Simulation summary

the transition state of the gas-phase protolysis Ga(CH3)(NH2)2 + NH3 → Ga(NH2)3 + CH4, singlet path; ωB97X-D3(BJ); bond-breaking Ga···C distance: 2.27 angstrom; bond order (Mayer) of the Ga–C bond undergoing cleavage: 0.52; bond-breaking H···N distance: 1.32 angstrom; bond order (Mayer) of the H–N bond undergoing cleavage: 0.40; distance between the Ga and N atoms of the bond being made: 1.98 angstrom; MBO(Ga···N) for the bond being formed: 0.69